{"formula": "Ni-Ir compound NiIr3", "sg": "P63/mmc", "case": "(11-20) surface plane", "xc": "DFT-r2SCAN", "surface energy per unit area [J m-2]": 2.65}
{"formula": "K8HfNb7O24 (potassium hafnium niobium oxide)", "sg": "R3m", "case": "(11-20) surface plane", "xc": "DFT-r2SCAN", "surface energy per unit area [J m-2]": 1.02}
{"formula": "Sn2SeS", "sg": "P21/m", "case": "(011) surface", "xc": "r2SCAN+rVV10", "surface energy per unit area [J m-2]": 0.39}
{"formula": "Sc2NiAs (scandium nickel arsenide)", "sg": "Cmcm", "case": "(010) surface plane, no spin", "xc": "DFT-r2SCAN", "surface energy per unit area [J m-2]": 0.66}
{"formula": "AgV2O6 (silver vanadium oxide)", "sg": "P-1", "case": "(010) surface plane", "xc": "r2SCAN+U+rVV10", "surface energy per unit area [J m-2]": 0.33}
{"formula": "bridgmanite (MgSiO3)", "case": "(111) surface plane", "xc": "DFT-r2SCAN", "surface energy per unit area [J m-2]": 1.15}
{"formula": "Hf2Zr2Pb2C3", "sg": "P-3m1", "case": "(0001) surface", "xc": "DFT-r2SCAN", "surface energy per unit area [J m-2]": 0.17}
{"formula": "SnGe5 (tin germanide)", "sg": "P-1", "case": "(010) surface plane", "xc": "r2SCAN+rVV10", "surface energy per unit area [J m-2]": 1.20}
{"formula": "tetragonal Fe3B", "sg": "I-4", "case": "(310) surface plane", "xc": "DFT-r2SCAN", "surface energy per unit area [J m-2]": 2.61}
{"formula": "Li2AuAl", "sg": "F-43m", "case": "(110) surface", "xc": "DFT-r2SCAN", "surface energy per unit area [J m-2]": 0.96}
{"formula": "P4O6", "sg": "P21/m", "case": "(120) surface plane", "xc": "r2SCAN+rVV10", "surface energy per unit area [J m-2]": 0.10}
{"formula": "TaN2H2", "sg": "R3m", "case": "(0001) surface plane", "xc": "r2SCAN+rVV10", "surface energy per unit area [J m-2]": 0.25}
{"formula": "Mn-Ga compound Mn2Ga9", "sg": "P21/c", "case": "(20-1) surface plane", "xc": "DFT-r2SCAN", "surface energy per unit area [J m-2]": 0.88}
{"formula": "chalcopyrite ZnSnP2", "sg": "I-42d", "case": "(001) surface", "xc": "r2SCAN+rVV10", "surface energy per unit area [J m-2]": 1.00}
{"formula": "corundum-type V2O3", "sg": "R-3c", "case": "(01-12) surface plane", "xc": "r2SCAN+rVV10", "surface energy per unit area [J m-2]": 1.63}
{"formula": "KLiBaSrH6", "sg": "F-43m", "case": "(331) surface plane", "xc": "DFT-r2SCAN", "remark": "perhaps lowered by a distortion", "surface energy per unit area [J m-2]": 0.33}
{"formula": "Tl2SrO2 (thallium strontium oxide)", "sg": "R-3m", "case": "(0001) surface plane", "xc": "DFT-r2SCAN", "surface energy per unit area [J m-2]": 0.03}
{"formula": "Mg-Pt-Be compound Mg3Pt5Be", "sg": "P-62m", "case": "(11-20) surface plane", "xc": "DFT-r2SCAN", "surface energy per unit area [J m-2]": 1.56}
{"formula": "InNb3O6 (indium niobium oxide)", "sg": "P-62m", "case": "(0001) surface plane", "xc": "DFT-r2SCAN", "surface energy per unit area [J m-2]": 0.07}
{"formula": "CsAlAs4", "sg": "Pnma", "case": "(001) surface", "xc": "DFT-r2SCAN", "remark": "may be polar", "surface energy per unit area [J m-2]": 0.52}
{"formula": "ordered Sn0.1Si0.9", "sg": "C2/m", "case": "(010) surface plane", "xc": "DFT-r2SCAN", "remark": "may be polar", "surface energy per unit area [J m-2]": 1.46}
{"formula": "Si2O3Te", "sg": "P21", "case": "(110) surface", "xc": "r2SCAN+rVV10", "remark": "may be polar", "surface energy per unit area [J m-2]": 1.21}
{"formula": "CuHg2InS4 (copper mercury indium sulfide)", "sg": "Pmn21", "case": "(010) surface plane", "xc": "DFT-r2SCAN", "surface energy per unit area [J m-2]": 0.25}
{"formula": "Pr3IrTe4", "sg": "Cc", "case": "(110) surface", "xc": "r2SCAN+rVV10", "surface energy per unit area [J m-2]": 0.85}